First-principles data

formula  space group  system  method  remark  result
amorphous Al2O3 with 7.2 OH per nm²  -  reaction O-[C4H12NSi]* + HfCl4 → O-HfCl3* + [C4H12NSi]Cl at a full inhibitor layer of bis(dimethylamino)dimethylsilane (bound by SiMe2(NMe2)2 + H* → SiC4H12N* + C2H7N; 1.8 per nm²), 1.11 nm² cell, gas at 10 Pa  transition-state theory on rev-vdW-DF2//r2SCAN+rVV10  not checked against measurements; an unconfirmed saddle; one patch of a glass that a learned potential made; the slab has a lower form; with estimated vibrations  log10 of the rate constant of the reaction from the adsorbed state in s⁻¹ (250 °C) -5.4
one Sc atom adsorbed on free-standing monolayer graphene with a pentagon-heptagon grain boundary of tilt angle 21.8°  -  -  r2SCAN+rVV10  not checked against measurements  barrier to pass through the sheet from where it lands 5.97 eV
reaction Si(CH3)3(OC(CF3)(CHC(CF3)(O)))* → hfac* + Si(CH3)3* on Ru(0001)  -  hfac: hexafluoroacetylacetonate  rev-vdW-DF2  this method missed its lab check  activation barrier from the adsorbed reactant 0.92 eV; energy of the transition state relative to the gas-phase reactant -1.87 eV
Si(100)-(2×1), with one H on each dimer atom  -  reaction Si-H* + HfI4 → Si-HfI3* + HI, 1.18 nm² cell, gas at 10 Pa  transition-state theory on ωB97M-V//r2SCAN+rVV10  r2SCAN+rVV10 missed its lab check on sticking probabilities; with estimated vibrations  log10 of the net rate per site in s⁻¹, ignoring competing reactions (150 °C) -15.3; log10 of the net rate per site in s⁻¹, ignoring competing reactions (250 °C) -12.7; log10 of the net rate per site in s⁻¹, ignoring competing reactions (350 °C) -10.9; log10 of the net rate per site in s⁻¹, ignoring competing reactions (450 °C) -9.6
Al on Ru's site in a stack of amorphous HfO2 between Ru(0001) electrodes  -  in the electrode's outer plane at interface 1, at a site bonded to 1 Hf + 9 Ru, 10.5×10¹³ per cm²  LAK  one site in one model; only its sign was checked against measurements  shift of the electron barrier (positive if the effective work function rises) -0.06 eV
the gas-phase dissociative electron attachment e⁻ + MnI(CO)4 → Mn(CO)4 + I⁻  -  -  ωB97M-V//ωB97X-D3(BJ)  not checked against measurements; a ground state's spin is unsure  thermochemical threshold energy at 0 K -0.06 eV
gas-phase DEA pathway of SiH$_{2}$(NCO) with SiH$_{2}$⁻ as the ionic fragment and NCO as the neutral fragment  -  -  r2SCAN-D4//ωB97X-D3(BJ)  not checked against measurements  thermochemical threshold energy at 0 K 2.88 eV
reaction 3 [MoF5]2(g) → Mo(s) + 5 MoF6(g)  -  -  optB88-vdW//rev-vdW-DF2  this method missed its lab check, putting depositions too far uphill  electronic reaction energy 0.30 eV; reaction free energy with each gas at 1 bar (200 °C) -0.54 eV; reaction free energy with each gas at 1 bar (300 °C) -0.69 eV; reaction free energy with each gas at 1 bar (400 °C) -0.83 eV
(10-10)-oriented GaN with an otherwise clean surface and −3.0% in-plane biaxial strain  -  reaction CH3* + H* → CH4(g) (recombinative desorption) at two bonded surface atoms (Ga-CH3 and N-H), 1.24 nm² cell  ωB97M-V//r2SCAN+rVV10  r2SCAN+rVV10 missed its lab check on barriers  activation barrier 2.69 eV; reverse barrier (from the adsorbed products) 1.14 eV
monoclinic HfO2  P21/c  C on O's site next to Mg on Hf's site, charge +2, on the O site with 3 Hf at 2.04 to 2.14 Å, atom: C with 2 O at 1.31 to 1.34 Å, 1 Mg at 2.34 Å and 2 Hf at 2.41 to 2.61 Å, part of the defect  DFT-r2SCAN  -  Bader charge of C (ground state) 1.05 e
gas-phase dissociative electron attachment e⁻ + TiCl3(NHMe) → TiCl3⁻ + NHMe  -  -  PBE0-D3(BJ)//ωB97X-D3(BJ)  not checked against measurements  thermochemical threshold energy at 0 K 1.10 eV
transition state of the gas-phase reaction Al(CH3CH(CH3)O)(CH3)2 + cyclo[OSiH2OSiH2OSiH2OSiH2] → Al(OSiH2OSiH2OSiH2OSiH2CH3)(CH3CH(CH3)O)(CH3)  -  singlet path; second reactant: a molecular model of a siloxane ring of four Si; surface modeled: silica  ωB97X-D3(BJ)  -  Al-C distance (breaking bond) 2.11 Å; Al-C Mayer bond order (breaking bond) 0.57; Si-O distance (breaking bond) 1.89 Å; Si-O Mayer bond order (breaking bond) 0.59; Al-O distance (forming bond) 1.80 Å; Al-O Mayer bond order (forming bond) 0.73
amorphous indium gallium oxide with an atomic In:Ga ratio of 1:1  -  O atom (bonded to 3 In and 1 Ga; 2.94 Å from the defect) at an O vacancy holding one H (charge -1; as H on metal; the missing O was bonded to 1 In and 2 Ga; nearest metals Ga at 1.9 Å, Ga at 2.0 Å, In at 2.2 Å, In at 3.1 Å and Ga at 3.2 Å)  HSE06 on r2SCAN geometries  such values missed their lab check; a learned potential made the glass; it may ionize in a larger cell; metals trap two of the electrons, and in HSE06 such forms are almost never as stable as charge +1  quadrupole coupling C_Q of ¹⁷O 2.29 MHz
Zr$_{2}$Zn  I4/mmm  r2SCAN structure  r2SCAN + Boltzmann transport with a constant relaxation time  this method missed its lab check on Hall coefficients for a constant mean free path; the lattice has imaginary phonons at 295 K in one or more functionals  ordinary weak-field Hall coefficient at 295 K (negative if electron-like) (field along a) -2.82 ×10⁻¹⁰ m³/C; ordinary weak-field Hall coefficient at 295 K (negative if electron-like) (field along c) -2.76 ×10⁻¹⁰ m³/C; ordinary weak-field Hall coefficient at 295 K (negative if electron-like) (averaged over directions) -2.80 ×10⁻¹⁰ m³/C
melt-quenched amorphous InGaZnO$_{4}$ (quench rate 270 K/ps)  -  O atom (bonded to 2 In and 1 Ga; 3.63 Å from the defect) at an O vacancy holding two H (charge 0; as two H on metals; the missing O was bonded to 2 In and 2 Ga; nearest metals Ga at 1.8 Å, In at 2.1 Å, Ga at 2.4 Å, In at 2.5 Å and In at 3.6 Å)  DFT-r2SCAN  not checked against measurements; a learned potential made the glass; with the core hole its sign may differ  initial-state O 1s binding-energy shift (relative to its element's mean in the defect-free film) -0.05 eV; initial-state O 1s binding-energy shift (relative to the same atom without the defect) 0.05 eV
ZrO$_{2}$  Pca2$_{1}$  Zr-site Gd, in the growth that favours it most, with chemical potentials relative to the elements of -7.95 eV for Gd and -8.99 eV for Zr  r2SCAN with HSE06 band edges  the guest's 4f shell is frozen; not checked against measurements  formation energy with Fermi level at valence band top (charge +1) 1.35 eV; formation energy with Fermi level at valence band top (charge -1) 2.69 eV; formation energy with Fermi level in mid gap -0.06 eV
amorphous SiO_x (x = 1.5) in a supercell of composition Si$_{44}$O$_{66}$  -  reaction Si-Si + HF → Si-F + H-Si of one molecule with one Si-Si bond, lowest found in a search over such bonds  rev-vdW-DF2 on r2SCAN+rVV10 geometries  barely checked against measurements; the glass is a bond-switching model; probably about 0.2 eV too low, to judge by coupled cluster on molecules  transition-state energy (relative to the free gas and the empty glass) 0.55 eV
alpha-quartz SiO2  P3221  F on O's site next to Zr on Si's site, charge -1  DFT-r2SCAN  such values missed their lab check  initial-state Si 2p binding-energy shift from the perfect crystal (one atom 4.1 Å from the defect's centre) -1.15 eV
Pca2₁ Hf$_{0.5}$Zr$_{0.5}$O$_{2}$ with 12.5% Te on the cation sites  -  stress-free, one quasi-random Hf14Zr14Te4O64 cell, single domain, axis 1 the long one and 3 along the polarization as counted from fluorite  DFT-HSE06  not checked against measurements  piezoelectric constant d31 -3.8 pm/V; piezoelectric constant d32 -1.0 pm/V; piezoelectric constant d15 -6.9 pm/V; piezoelectric constant d24 6.9 pm/V
the reaction CHCHCCHCH* → CHCHC* + C2H2* on Si-terminated PtSi(011) (axes b < a < c)  -  -  rev-vdW-DF2  not checked against measurements  reaction energy (each species adsorbed separately) 1.32 eV
gaseous TiCpBr3⁺  -  doublet, cation of: tribromo(cyclopentadienyl)titanium  ωB97X-D3(BJ)  -  Hirshfeld charge on the Ti atom 0.35 e; Hirshfeld charge on the cyclopentadienyl ligand 0.41 e; least positive Hirshfeld charge on one Br atom -0.01 e; most positive Hirshfeld charge on one Br atom 0.12 e; Hirshfeld spin population on the Ti atom -0.02; Hirshfeld spin population on the cyclopentadienyl ligand 0.02
amorphous indium gallium oxide with an atomic In:Ga ratio of 1:2  -  Ga atom (bonded to 4 O; 3.08 Å from the defect) at interstitial H (charge -1; as H on metal; nearest metals Ga at 1.5 Å, Ga at 2.2 Å, Ga at 2.8 Å, Ga at 3.1 Å and Ga at 3.7 Å)  DFT-r2SCAN  such values missed their lab check; a learned potential made the glass; usually not the lowest form at this charge; includes a lasting rearrangement of the glass  quadrupole coupling C_Q of ⁷¹Ga -19.6 MHz; field-gradient asymmetry η 0.68
clean Cu(111)  -  reaction Hf(NMe2)4 → Hf(NMe2)3* + NMe2* (Hf(NMe2)4 = tetrakis(dimethylamido)hafnium) at a full inhibitor layer of trichloro(propyl)silane (bound by Si(nPr)Cl3 → SiC3H7Cl2* + Cl*; 2.0 per nm²), 1.48 nm² cell  rev-vdW-DF2//r2SCAN+rVV10  not checked against measurements; the inhibitors move aside, over an unknown barrier  transition-state energy (relative to the separated reactants) 0.24 eV; activation barrier (from the adsorbed state) 0.88 eV; reaction energy (from the separated reactants to the adsorbed products) -0.36 eV
atomic Al adsorbed on Al-terminated θ-CuAl2(001) precovered with 8.2 N per nm²  -  1.46 nm² cell  rev-vdW-DF2  the surface itself rearranges; the layer rearranges into a higher form than its reference, and a lower one may exist; an adsorbed atom has sunk below the surface; the search may have missed a lower arrangement of the layer; may include a further rebuilding of the surface  work function change on adsorption -0.18 eV; highest harmonic wavenumber of the adsorbate 341 cm-1
gaseous Ge(OEt)  -  name: ethoxogermanium  ωB97X-D3(BJ)  -  Hirshfeld charge on the Ge atom 0.19 e; Hirshfeld charge on the ethoxo ligand -0.19 e; Hirshfeld spin population on the Ge atom 0.91; Hirshfeld spin population on the ethoxo ligand 0.09
gas-phase reaction SiHCl3 → SiCl2 + HCl  -  -  transition-state theory on ωB97M(2)//PBE0-D3(BJ) with Lindemann falloff  the same calculation in ωB97M-V missed its lab check on main-group rates  log10 of the rate constant in s⁻¹ (300 °C, in 100 Pa of N2) -13.1
bixbyite In$_{2}$O$_{3}$  Ia-3  F interstitial defect  DD-RSH-CAM  -  distance from the F atom to its nearest neighbour, In (charge +1) 2.24 Å; distance from the F atom to its nearest neighbour, In (charge 0) 2.12 Å; distance from the F atom to its nearest neighbour, In (charge -1) 2.22 Å
a-In–Ga–Zn–O with cation ratio In:Ga:Zn = 1:1:4  -  Ga atom (bonded to 4 O at 1.82 to 1.88 Å) (the lower in coupling of 2 such), defect-free, quenched sample 4  HSE06 on r2SCAN geometries  such values missed their lab check; a learned potential made the glass  quadrupole coupling C_Q of ⁷¹Ga 9.2 MHz
V_Rh on the Al/Rh-terminated (110) surface of CsCl-type RhAl  -  ideal cut  r2SCAN + transition-state theory with r2SCAN vibrations  this method missed its lab check on pure metals' adatoms  log10 of the defect's own diffusion coefficient in cm²/s at 300 °C (along [001]) -20.9; log10 of the surface mass-transport diffusivity δD in cm³/s at 100 °C (along [001], stoichiometric crystal) -52.6; log10 of the surface mass-transport diffusivity δD in cm³/s at 300 °C (along [001], stoichiometric crystal) -37.8; log10 of the surface mass-transport diffusivity δD in cm³/s at 400 °C (along [001], stoichiometric crystal) -33.6
aluminum- and scandium-doped Pca2_1 ZrO$_{2}$ with the two dopants on 3.12% and 3.12% of the cation sites respectively and 1.56% of the O sites vacant for charge compensation  -  stress-free, one quasi-random Zr30AlScO63 cell, single domain, axis 1 the long one and 3 along the polarization as counted from fluorite  DFT-HSE06  not checked against measurements  piezoelectric constant e33 -1.19 C/m²; piezoelectric constant e31 -1.84 C/m²; piezoelectric constant e32 -1.65 C/m²; piezoelectric constant e15 -0.29 C/m²; piezoelectric constant e24 0.74 C/m²
amorphous gallium zinc oxide with an atomic Ga:Zn ratio of 5:1  -  H atom (neighbours Ga at 1.57 Å (which has 3 O); nearest O at 2.26 and 2.42 Å) at an O vacancy holding one H (charge 0; as H on metal; the missing O was bonded to 2 Ga and 1 Zn; nearest metals Ga at 1.7 Å, Ga at 1.8 Å, Zn at 2.4 Å, Ga at 2.9 Å and Ga at 3.1 Å)  LAK on r2SCAN geometries  a learned potential made the glass; this form is never the stable one in HSE06  net s spin on the atom (in its PAW sphere) 0.001 electrons
wurtzite polymorph of AlN with 2.08 vacancies per 100 cation sites charge-balanced by 2.08 vacancies per 100 N sites  -  stress-free, Al47N47 cell  DFT-HSE06  -  lattice constant a 3.117 Å; lattice constant c 4.974 Å